DFT results

According to HSE06-D3(BJ)//r²SCAN+rVV10, the reaction Al(OiPr)* + F* + iPrOH(g) → Al(OiPr)2* + HF(g) at a top Al atom (originally bonded to 3 F and 3 O) on fluorinated α-Al2O3(0001) with 10.2×10¹⁴ F/cm² (surface: rebuilt, cell area: 1.37 nm²) (remark: not checked against measurements; the surface has many rebuilt forms, and lower ones may exist) has an energy change on ligand uptake of -0.54 eV.